First-principles data

amorphous ternary oxide containing indium and gallium in a mole ratio of 1 to 2, O atom (bonded to 1 In and 2 Ga; 3.37 Å from the defect) at interstitial H (charge -1; as a hydroxyl; nearest metals Ga at 2.5 Å, In at 2.6 Å, Ga at 2.8 Å, In at 2.9 Å and Ga at 2.9 Å)
functional: LAK on r2SCAN geometries
remark: such values missed their lab check; a learned potential made the glass; metals trap two of the electrons, and in HSE06 such forms are almost never as stable as charge +1; includes a lasting rearrangement of the glass
quadrupole coupling C_Q of ¹⁷O: 5.41 MHz

H diffusion into the Mo(100) surface, 1.3 H atoms/nm², from its most stable site up to 2.15 Å deep to that 2.15 to 4.3 Å deep
functional: rev-vdW-DF2
remark: this method missed its lab check
overall barrier (without zero-point energy): 0.36 eV
zero-point correction to the barrier: -0.03 eV
rate prefactor (300 °C): 1e+13 s⁻¹

cubic MgO (magnesium oxide) (space group Fm3̄m), O-site N (N_O), net spin 1 μB at charge +4 and 0 μB at charge +3
functional: DD-r2SCAN
remark: it has rearranged away from the named sites; an unsure charge correction; such values missed their lab check
vertical emission energy if radiative (electron capture at charge +4): 5.55 eV
vertical photoionization energy (hole release from charge +4): 3.07 eV

monoclinic HfO₂(001) surface after amination, with 3.8 bridging NH₂ per nm² and 3.8 bridging OH per nm², band of the bend of OH bonded to two Hf (the lower in wavenumber of 2 such; one mode per cell) at the reacting site before the step N-H* + SiMe3(NMe2) → N-SiMe3* + HNMe2, 1.1 nm² cell
functional: GGA-PBEsol
remark: such values missed their lab check in r2SCAN+rVV10
harmonic wavenumber: 877 cm-1

interfacial diffusion of Sn at the Rh(111)/α-quartz SiO₂(0001) coincidence interface with O termination, matched at 13:4 surface cells, rotated by 13.9°, SiO2 strained by -1.5% and -1.5%
functional: GGA-PBEsol
remark: the same calculation in r2SCAN missed its lab check; an idealized interface; metastable, as the host can rebuild around the defect
segregation energy from its most stable site in bulk Rh (negative if bound): -0.96 eV

tetragonal strontium titanate (space group I4/mcm), Ti-site Cu (Cu_Ti), net spin 2 μB at charge -1 and 1 μB at charge -2
functional: HISS
remark: the carrier changes its orbital on the way; depends on the cell's size; may include a distortion of the host itself; from an extrapolated curve; such barriers missed their lab check, and real ones can be far lower
classical capture barrier from the configuration-coordinate curves (electron capture at charge -1): 0.52 eV

Sb impurity at the fcc-Cu Σ13(320)[001] STGB, one solute atom per 0.69 nm²
functional: r²SCAN
remark: only its sign was checked against measurements
Rice-Wang change in the work of separation per solute atom (negative if embrittling) (solute left where the cleavage finds it): -1.06 eV
change in the work of separation per area (solute left where the cleavage finds it): -0.25 J/m²

amorphous ternary oxide containing gallium and zinc in a mole ratio of 1 to 1, Zn atom (bonded to 4 O at 1.85 to 2.14 Å), defect-free, quenched sample 7
functional: r2SCAN with semicore states
remark: such values missed their lab check; a learned potential made the glass
quadrupole coupling C_Q of ⁶⁷Zn: 39.0 MHz

V_As + H near the Al₂O₃/In₀.₅Ga₀.₅As(001) interface with cation termination, 4.9 Å into the In0.5Ga0.5As from interface 1, the upper cation-terminated (001) face of In0.5Ga0.5As against Al2O3
functional: HSE
remark: one site in one model; a metastable level; this method missed its lab check
transition level above valence band of In0.5Ga0.5As (+1/0): 0.05 eV

bare, unpassivated (1̄11) surface of the monoclinic polymorph of ZrO₂, C atom (bonded to 3 H and C; 2.3 Å above the adsorbate-free surface's top heavy atom) of intact adsorbed AlEt3, coverage 0.75 per nm²
functional: r2SCAN ΔSCF on r2SCAN+rVV10 geometries
remark: its lab check passed, but had no case like this
core-level C 1s binding energy (from the vacuum level of the adsorbate-free surface, calibrated to one measured line): 289.20 eV

reaction CHC* → CH* + C* on Sc/Si-terminated ScSi(010) (axes c < a < b)
functional: rev-vdW-DF2
C-C distance in the transition state (breaking bond): 2.33 Å
magnitude of the transition state's imaginary frequency (rigid slab): 300 cm-1
net Bader charge on the adsorbate in the transition state: -3.06 e
zero-point correction to the forward barrier: -0.07 eV

HBr on fluorinated cubic bixbyite In₂O₃(111) at 10.1 F nm⁻², coverage 0.56 per nm², intact
functional: rev-vdW-DF2//r2SCAN+rVV10
remark: not checked against measurements; one of several forms of this termination; at best metastable, as a reacted form is lower in r2SCAN+rVV10
adsorption energy (negative if bound): -0.48 eV

wurtzite gallium nitride (space group P6₃mc), Ga-site Sr (Sr_Ga), charge 0, spin 1/2, about Cs symmetry, nucleus: N with 3 Ga at 1.96 to 1.98 Å and 1 Sr at 2.32 Å, with the most spin
functional: HSE
principal ¹⁴N hyperfine value (smallest in size): -6.38 MHz
principal ¹⁴N hyperfine value (middle in size): -6.42 MHz
principal ¹⁴N hyperfine value (largest in size): 105 MHz
core-polarization part of the isotropic ¹⁴N hyperfine coupling: -38.0 MHz

HfZrO₄ (HZO) (space group P2₁), Hf-site Rh (Rh_Hf), an ordered alloy
functional: DD-RSH-CAM
distance from the Rh atom to its nearest neighbour, O (charge +3): 1.91 Å
displacement of the Rh atom from the lattice site (charge +3): 0.19 Å
distance from the Rh atom to its nearest neighbour, O (charge +2): 1.86 Å
displacement of the Rh atom from the lattice site (charge +2): 0.37 Å
distance from the Rh atom to its nearest neighbour, O (charge +1): 1.87 Å
displacement of the Rh atom from the lattice site (charge +1): 0.34 Å

orthorhombic ZrSi₂ (zirconium disilicide) (space group Cmcm), Zr vacancy defect complexed with the C interstitial (Vac_Zr–Cᵢ)
functional: r²SCAN
remark: not checked against measurements
formation energy relative to that of C's most stable site (extreme Zr-rich limit, where a native defect costs no energy): 3.40 eV
formation energy relative to that of C's most stable site (extreme Si-rich limit, where a native defect costs no energy): 0.00 eV
formation energy relative to that of C's most stable site (chemical potentials midway between their two extremes): 1.05 eV

amorphous multicomponent oxide with In, Ga and Zn cations in a mole ratio of 1:3:2, In atom (bonded to 6 O at 2.10 to 2.52 Å), defect-free, quenched sample 8
functional: r2SCAN with semicore states
remark: such values missed their lab check, which had only other elements; a learned potential made the glass
quadrupole coupling C_Q of ¹¹⁵In: -321 MHz

amorphous In-Zn oxide (In:Zn = 5:1), O atom (bonded to 3 In; 3.08 Å from the defect) at an O vacancy with one H 2.1 Å away (charge -1; as H on metal; the missing O was bonded to 3 In; the metals nearest to the vacant site are In at 1.7 Å, In at 1.8 Å, In at 2.2 Å, In at 3.6 Å and In at 3.9 Å)
functional: LAK on r2SCAN geometries
remark: such values missed their lab check; a learned potential made the glass; the structure isn't a minimum in HSE06; metals trap two of the electrons, and in HSE06 such forms are almost never as stable as charge +1
quadrupole coupling C_Q of ¹⁷O: 5.46 MHz

alpha-alumina (space group R3̄c), O-site F complexed with O-site F (F_O–F_O), charge +1, spin 1/2, about C2 symmetry, nucleus: O with 4 Al at 1.86 to 1.99 Å, 1.99 Å from the atom with the most spin
functional: r2SCAN on HSE06 geometries
remark: this charge is never the stable one; in a test radical the isotropic part was over 25% off the all-electron value
isotropic ¹⁷O hyperfine coupling a: -171 MHz
axial ¹⁷O hyperfine coupling b (A∥ = a + 2b): -13.1 MHz

corundum-type gallium oxide, Ga-site K (K_Ga)
functional: HSE
remark: the host's gap may be too narrow
transition level above valence band (+1/0): 1.10 eV
transition level below conduction band (+1/0): 3.54 eV
transition level above valence band (0/-1): 1.50 eV
transition level below conduction band (0/-1): 3.14 eV
transition level above valence band (-1/-2): 1.96 eV
transition level below conduction band (-1/-2): 2.68 eV

a single Mo adatom on Al(111) with Cu in a quarter of its top layer
functional: r2SCAN+rVV10
remark: this method missed its lab check on metal adatoms; functionals disagree on its spin; the added element's arrangement is assumed; one such structure, met by chance
adsorption energy from the free atom, once it has entered or rearranged the surface: -5.712 eV

hexagonal Os (osmium) (space group P6₃/mmc), suspended (0001)-oriented film, 0.65 nm in thickness,, 3 atomic layers, with 7.7 F atoms/nm² adsorbed in an ordered layer on the top face, 300 K, current along [1-100]
functional: RPBE on rescaled r2SCAN geometries
remark: not checked against measurements
ballistic conductance per width: 9.34 G₀/nm
ballistic conductance per cross-sectional area: 1.11 ×10¹⁵ S/m²
ratio to the bulk's ballistic conductance per area: 0.991
ratio to the bulk's conductivity (at the same constant relaxation time): 0.888
ratio to the clean film's ballistic conductance (along the same crystal direction): 0.769

an As vacancy with added F near the interface of pseudomorphic In0.5Ga0.5As on InP(001), 0.8 Å into the In0.5Ga0.5As from interface 1
functional: TASK
remark: one site in one model; one charge is only metastable; its depth differs with its charge; the same calculation in HSE06 missed its lab check
transition level above valence band of In0.5Ga0.5As (+1/0): -0.24 eV

sinoite (disilicon dinitride oxide), Si-site Cr (Cr_Si), charge -2, spin 2, about C1 symmetry, nucleus: O with 1 Si at 1.58 Å and 1 Cr at 1.90 Å, 1.9 Å from the atom with the most spin
functional: HSE
isotropic ¹⁷O hyperfine coupling a: 1.50 MHz
axial ¹⁷O hyperfine coupling b (A∥ = a + 2b): 1.42 MHz
quadrupole coupling eQVzz/h of ¹⁷O: -2.50 MHz
field-gradient asymmetry η: 0.43
net spin on the atom (in its Voronoi cell): 0.073 electrons
net s spin on the atom (in its PAW sphere): -0.001 electrons

cubic diamond (carbon), Ge substitutional complexed with a B substitutional (Ge_C–B_C), charge 0, spin 1/2, about C3v symmetry, nucleus: C with 4 C at 1.53 to 1.54 Å, 3.69 Å from the atom with the most spin, mean of 3 alike
functional: PBEsol on HSE06 geometries
isotropic ¹³C hyperfine coupling a: 7.05 MHz
axial ¹³C hyperfine coupling b (A∥ = a + 2b): 1.83 MHz
net spin on the atom (in its Voronoi cell): 0.013 electrons